Calculated properties

PBEsol run on KAgAcScSe₄ in P2/m (remark: doubtful: the cell and its end members may not have kept one structure) finished: mixing energy relative to K₂AcScSe₄ and Ag₂AcScSe₄ in the P2/m structure = 3.022 meV/atom